a-Si64H27N9 (2.093 g/cm3) by r2SCAN with HSE06's shift (remark: a learned potential made the glass; this method failed a lab check: refractive index) → real part of the refractive index at 633 nm 3.349
amorphous 61SnO2–22Ga2O3–17.1ZnO (mol%) by r2SCAN with HSE06's shift (remark: a learned potential made the glass) → real part of the refractive index at 633 nm 2.029
amorphous In60Sn24Si16 oxide by r2SCAN with HSE06's shift (remark: a learned potential made the glass) → real part of the refractive index at 633 nm 1.993
amorphous 68SnO2–22SiO2–10MgO (mol%) by r2SCAN with HSE06's shift (remark: a learned potential made the glass) → real part of the refractive index at 633 nm 1.912
amorphous Zn64Sn19Si17 oxide by r2SCAN with HSE06's shift (remark: a learned potential made the glass) → real part of the refractive index at 633 nm 1.924
a-Si57C36H7 (2.591 g/cm3) by r2SCAN with HSE06's shift (remark: a learned potential made the glass; this method failed a lab check: refractive index) → real part of the refractive index at 633 nm 3.026
amorphous Zn49Sn39Zr12 oxide by r2SCAN with HSE06's shift (remark: a learned potential made the glass) → real part of the refractive index at 633 nm 2.051
amorphous In36Zn35Sn29 oxide by r2SCAN with HSE06's shift (remark: a learned potential made the glass) → real part of the refractive index at 633 nm 2.112
amorphous 48.1In2O3–35.6HfO2–16.3ZrO2 (mol%) by r2SCAN with HSE06's shift (remark: a learned potential made the glass) → real part of the refractive index at 633 nm 2.095
amorphous 61.7ZnO-23.5In2O3-14.8SnO2 (mol%) by r2SCAN with HSE06's shift (remark: a learned potential made the glass) → real part of the refractive index at 633 nm 2.119
amorphous 71SnO2–18.7Ga2O3–10.3Al2O3 (mol%) by r2SCAN with HSE06's shift (remark: a learned potential made the glass) → real part of the refractive index at 633 nm 1.974
amorphous In44Ga40Zn16 oxide by r2SCAN with HSE06's shift (remark: a learned potential made the glass) → real part of the refractive index at 633 nm 2.026
amorphous 21.2In2O3–37SnO2–15.8Ga2O3–26ZnO (mol%) by r2SCAN with HSE06's shift (remark: a learned potential made the glass) → real part of the refractive index at 633 nm 2.060
amorphous In66Al34 oxide by r2SCAN with HSE06's shift (remark: a learned potential made the glass) → real part of the refractive index at 633 nm 1.968
amorphous 78.8SnO2–15.8In2O3–5.5Al2O3 (mol%) by r2SCAN with HSE06's shift (remark: a learned potential made the glass) → real part of the refractive index at 633 nm 2.066
amorphous 49.5In2O3–33.9Ga2O3–16.5HfO2 (mol%) by r2SCAN with HSE06's shift (remark: a learned potential made the glass) → real part of the refractive index at 633 nm 2.039